DFT results

compound & space group & system & theory & remark & result \\
\hline
BN & P63mc & wurtzite structure, in tension along [2-1-10], other stresses relaxed & r2SCAN meta-GGA & - & elastic strain energy per atom under a tensile strain of 15% 277.2 meV per atom \\
W (tungsten) & Im-3m, no. 229 & periodically ordered alloy containing 1 Cr_W per 16 W lattice sites, neutral W₁₅Cr supercell, space group Pm-3m, uniaxial tension along [100], transverse stresses relaxed & r2SCAN meta-GGA & run without spin, though a magnetic state lies lower at the highest stress & elastic strain energy per atom under a tensile strain of 15% 304.4 meV per atom; elastic strain energy per atom under a tensile strain of 17.5% 373.8 meV per atom; elastic strain energy per atom under a tensile strain of 20% 438.6 meV per atom \\
cubic CdSe (cadmium selenide) & F-43m, no. 216 & under [111] uniaxial tensile stress & r2SCAN meta-GGA & - & elastic strain energy per atom under a tensile strain of 15% 117.5 meV per atom; elastic strain energy per atom under a tensile strain of 16.4% 138.2 meV per atom; elastic strain energy per atom under a tensile strain of 17.5% 153.6 meV per atom; elastic strain energy per atom under a tensile strain of 18.1% 162.4 meV per atom; elastic strain energy per atom under a tensile strain of 18.8% 171.1 meV per atom; elastic strain energy per atom under a tensile strain of 20% 187.4 meV per atom \\
cubic ScN (scandium nitride) & Fm-3m, no. 225 & under [100] uniaxial tensile stress & r2SCAN meta-GGA & past the first instability in r2SCAN & elastic strain energy per atom under a tensile strain of 20% 244.1 meV per atom; elastic strain energy per atom under a tensile strain of 22.5% 284.3 meV per atom; elastic strain energy per atom under a tensile strain of 25% 323.7 meV per atom \\
hexagonal ZrB₂ (zirconium diboride) & P6/mmm, no. 191 & AlB₂ prototype, [0001] tensile loading, all other stresses zero & r2SCAN meta-GGA & - & elastic strain energy per atom under a tensile strain of 30% 683.0 meV per atom; elastic strain energy per atom under a tensile strain of 32.5% 765.6 meV per atom; elastic strain energy per atom under a tensile strain of 35% 847.5 meV per atom; elastic strain energy per atom under a tensile strain of 37.5% 928.0 meV per atom \\
Ge (germanium) & Fd-3m, no. 227 & periodically ordered alloy containing 1 Zn_Ge per 16 Ge lattice sites, cell formula Ge₁₅Zn, SG F-43m, charge 0, shear plane (111), shear direction [11-2], other σ_ij = 0 & r2SCAN meta-GGA & - & elastic strain energy per atom at a shear strain of 1.4% 0.5 meV per atom; elastic strain energy per atom at a shear strain of 3.5% 2.7 meV per atom; elastic strain energy per atom at a shear strain of 7% 10.4 meV per atom; elastic strain energy per atom at a shear strain of 10.5% 23.1 meV per atom; elastic strain energy per atom at a shear strain of 14% 40.5 meV per atom; elastic strain energy per atom at a shear strain of 17.5% 62.2 meV per atom \\
tetragonal MgF₂ (magnesium fluoride) & P4₂/mnm, no. 136 & rutile type, tensile loading in the [100] direction, transverse and shear stresses relaxed & r2SCAN meta-GGA & - & elastic strain energy per atom under a tensile strain of 1% 0.3 meV per atom; elastic strain energy per atom under a tensile strain of 2.5% 1.7 meV per atom; elastic strain energy per atom under a tensile strain of 5% 6.7 meV per atom; elastic strain energy per atom under a tensile strain of 7.5% 15.3 meV per atom; elastic strain energy per atom under a tensile strain of 10% 27.1 meV per atom; elastic strain energy per atom under a tensile strain of 12.5% 42.2 meV per atom \\
cubic CuBe & Pm-3m, no. 221 & under (110)[1-11] shear, all other stress components relaxed & r2SCAN meta-GGA & - & elastic strain energy per atom at a shear strain of 17.5% 30.9 meV per atom; elastic strain energy per atom at a shear strain of 19.2% 35.9 meV per atom \\
TaN & P-6m2 & WC-type structure, in tension along [2-1-13], other stresses relaxed & r2SCAN meta-GGA & - & elastic strain energy per atom under a tensile strain of 1% 2.0 meV per atom; elastic strain energy per atom under a tensile strain of 2.5% 12.0 meV per atom; elastic strain energy per atom under a tensile strain of 5% 44.9 meV per atom; elastic strain energy per atom under a tensile strain of 7.5% 94.2 meV per atom; elastic strain energy per atom under a tensile strain of 10% 155.7 meV per atom; elastic strain energy per atom under a tensile strain of 12.5% 225.5 meV per atom \\
CuZn & Pm-3m & in shear on (110) along [1-11], other stresses relaxed & r2SCAN meta-GGA & - & elastic strain energy per atom at a shear strain of 1.4% 0.1 meV per atom; elastic strain energy per atom at a shear strain of 3.5% 0.6 meV per atom; elastic strain energy per atom at a shear strain of 4.4% 1.0 meV per atom; elastic strain energy per atom at a shear strain of 5.2% 1.5 meV per atom; elastic strain energy per atom at a shear strain of 5.7% 1.7 meV per atom; elastic strain energy per atom at a shear strain of 6.1% 1.9 meV per atom \\
hexagonal BeO (beryllium oxide) & P6₃mc, no. 186 & B4 structure, tensile axis ∥ [2-1-10], uniaxial stress state & r2SCAN meta-GGA & - & elastic strain energy per atom under a tensile strain of 1% 0.8 meV per atom; elastic strain energy per atom under a tensile strain of 2.5% 5.2 meV per atom; elastic strain energy per atom under a tensile strain of 5% 19.6 meV per atom; elastic strain energy per atom under a tensile strain of 7.5% 41.8 meV per atom; elastic strain energy per atom under a tensile strain of 10% 70.3 meV per atom; elastic strain energy per atom under a tensile strain of 12.5% 103.7 meV per atom \\
cubic SiC (silicon carbide) & F-43m, no. 216 & under [211] uniaxial tensile stress & r2SCAN meta-GGA & - & elastic strain energy per atom under a tensile strain of 15% 283.3 meV per atom; elastic strain energy per atom under a tensile strain of 17.5% 363.1 meV per atom; elastic strain energy per atom under a tensile strain of 18.8% 402.6 meV per atom; elastic strain energy per atom under a tensile strain of 20% 440.5 meV per atom \\
cubic ZnSe (zinc selenide) & F-43m, no. 216 & under (111)[1-10] shear, all other stress components relaxed & r2SCAN meta-GGA & - & elastic strain energy per atom at a shear strain of 42% 213.8 meV per atom; elastic strain energy per atom at a shear strain of 45.5% 238.4 meV per atom \\
cubic InAs (indium arsenide) & F-43m, no. 216 & under uniaxial compression along [100], all other stress components relaxed & r2SCAN meta-GGA & - & deformation energy (24% compressive strain) 184.2 meV per atom; deformation energy (26% compressive strain) 209.2 meV per atom; deformation energy (28% compressive strain) 234.6 meV per atom; deformation energy (30% compressive strain) 260.1 meV per atom \\
hexagonal MoSi₂ (molybdenum disilicide) & P6₂22, no. 180 & C40 crystal, stretched in the [10-10] direction, cell otherwise free to relax & r2SCAN meta-GGA & treated as a metal, though r2SCAN gives it a small gap & elastic strain energy per atom under a tensile strain of 1% 1.6 meV per atom; elastic strain energy per atom under a tensile strain of 2.5% 9.6 meV per atom; elastic strain energy per atom under a tensile strain of 5% 35.0 meV per atom; elastic strain energy per atom under a tensile strain of 7.5% 71.9 meV per atom; elastic strain energy per atom under a tensile strain of 10% 116.7 meV per atom; elastic strain energy per atom under a tensile strain of 12.5% 166.2 meV per atom \\
hexagonal WSe₂ (tungsten diselenide) & P6₃/mmc, no. 194 & 2H polytype, [10-10] uniaxial tension, all other stress components zero & r2SCAN+rVV10 & - & elastic strain energy per atom under a tensile strain of 30% 610.0 meV per atom; elastic strain energy per atom under a tensile strain of 32.5% 678.6 meV per atom \\